Simulation summary

formula & symmetry & theory & result & expt. \\
\hline
BaPaMoO$_{6}$ & P$\bar{3}$1c & r²SCAN & site moments (Pa) 0.08 μB; site moments (Mo) 0.50 μB & - \\
KLiUSe$_{3}$ & P2$_{1}$/m & r2SCAN+rVV10 & site moments (U) 1.98 μB & - \\
YCo$_{4}$Zn & F$\bar{4}$3m & r²SCAN & site moments (Y) -0.25 μB; site moments (Co) 1.76 μB; site moments (Zn) -0.07 μB & - \\
Cu$_{2}$U$_{3}$S$_{7}$ & P6$_{3}$ & r²SCAN & site moments (U) 1.94 μB & - \\
Co2NiPd6 & C2/m & r²SCAN & site moments (Co) 2.30 μB; site moments (Ni) 1.07 μB & - \\
Fe$_{3}$Pt & Immm & r²SCAN & site moments (Pt) 0.54 μB & Fe3Pt (ordered fcc, Pm-3m): ordered moment = 0.5 μB (for Pt) \\
PtAlRhO$_{6}$ & P$\bar{3}$1c & r²SCAN & site moments (Pt) 0.16 μB; site moments (Rh) 0.53 μB; site moments (O) 0.18 μB & - \\
BaGdO3 & R-3c & r²SCAN & site moments (Gd) 6.64 μB; site moments (O) -0.28 μB & - \\
Rh$_{2}$CrGe & Fm$\bar{3}$m & r²SCAN & site moments (Rh) 0.42 μB; site moments (Cr) 3.04 μB & - \\
Sr3Ce2PuN6 & C2/m, #12 & r²SCAN & site moments (Ce) 0.08 μB; site moments (Pu) 3.65 μB & - \\
LaCr(PO$_{4}$)$_{2}$ & P$\bar{3}$ & r2SCAN+U & site moments (Cr) 2.43 μB & - \\
WMo3Cr4 & Pmmm & r²SCAN & site moments (W) -0.28 μB & - \\
Ba$_{2}$EuV$_{2}$O$_{8}$ & R$\bar{3}$m & r²SCAN & site moments (Eu) 6.74 μB; site moments (V) 0.04 μB & - \\
Ba$_{2}$FeUO$_{6}$ & Fm$\bar{3}$m & r2SCAN+U & site moments (Fe) 4.01 μB; site moments (U) 1.00 μB; site moments (O) 0.06 μB & - \\
Np$_{2}$Mo$_{3}$Si$_{4}$ & P2$_{1}$/c & r²SCAN & site moments (Np) 3.39 μB & - \\
Hg$_{2}$CrTa$_{2}$S$_{6}$ & C2/m & r2SCAN+rVV10 & site moments (Cr) 2.45 μB; site moments (Ta) -0.18 μB & - \\
CoPd$_{3}$Pt$_{4}$ & I4/mmm & r²SCAN & site moments (Co) 2.34 μB; site moments (Pt) 0.38 μB & - \\
PuSe$_{2}$ & P4/nmm & r²SCAN & site moments (Pu) 4.87 μB & - \\
Ni(NH3)4(NO2)2 & C2/m & r2SCAN+U+rVV10 & site moments (Ni) 1.66 μB & - \\
BaCoF$_{4}$ & I4/mcm & r2SCAN+U & site moments (Co) 2.58 μB; site moments (F) 0.04 μB & BaCoF4 (phase not stated): ordered moment = 3.4 μB (for Co, 4.7 K, neutron diffraction) \\
Ba$_{2}$CoMnAl$_{2}$F$_{14}$ & C2/c & r2SCAN+U & site moments (Co) -2.64 μB; site moments (Mn) 4.24 μB & - \\
Sc$_{6}$PtSn$_{2}$ & P$\bar{6}$2m & r²SCAN & site moments (Pt) 0.07 μB; site moments (Sn) -0.05 μB & - \\
CoPd2 & Pnma & r²SCAN & site moments (Co) 2.28 μB & - \\
Mn3Cr2Te8 & P-3m1 & r2SCAN+rVV10 & site moments (Mn) 3.94 μB & - \\
ScFe$_{2}$C$_{2}$ & Fddd & r²SCAN & site moments (Fe) 0.22 μB & - \\
Li2AgCrCl6 & R3 & r2SCAN+U & site moments (Cr) 2.77 μB & - \\
CrNpMoO6 & P-31c & r2SCAN+U & site moments (Cr) 2.39 μB; site moments (Np) 1.48 μB; site moments (Mo) 1.73 μB; site moments (O) -0.07 μB & - \\
NaTl$_{3}$U$_{2}$S$_{6}$ & C2/m & r2SCAN+rVV10 & site moments (U) 1.85 μB & - \\
VCr$_{14}$Mn & Cmmm & r²SCAN & site moments (V) 1.77 μB; site moments (Mn) 3.11 μB & - \\
IrPd$_{2}$Pt & P4mm & r²SCAN & site moments (Ir) 0.38 μB; site moments (Pt) 0.16 μB & - \\
SrMg$_{3}$Pd$_{2}$ & P6/mmm & r²SCAN & site moments (Sr) 0.07 μB; site moments (Pd) 0.04 μB & - \\
Ta$_{4}$Co$_{5}$ & I4/mmm & r²SCAN & site moments (Ta) -0.07 μB & - \\